DFT results

According to r2SCAN+DMFT at 600 K with a fixed double counting, Fe2CoAl (Immm, #71) has a magnetic ions' share of the states at the poorer edge of the gap by DMFT, taken as 0 if there is no gap or a wide band sets it of 0.00 %.

At the DFT (r2SCAN) level, Zr2Si (I4/mcm, #140) shows a net magnetic moment of 0.00 μB/atom.